Calculated properties

formula  case  method  remark  result
conversion of NH2OH and SiH2(OH)(PH2) to SiH2(OH)(ONH2) and PH3 in an aqueous medium  pure water as a continuum only, non-dissociated solutes at 1 mol/L  PBE0-D3(BJ)/SMD//B3LYP-D4  checked against only a few measurements  Gibbs free energy change for the reaction at 25 °C -60.1 kJ/mol
w-aluminum nitride  pair made of Ge replacing Al and S replacing N, charge -2, atom: Al with 3 N at 1.85 to 1.88 Å and 1 S at 2.22 Å, 2.2 Å from the defect  r2SCAN meta-GGA  -  net Bader charge on Al in the ground state 2.38 e; change in Al Bader charge relative to the perfect crystal -0.03 e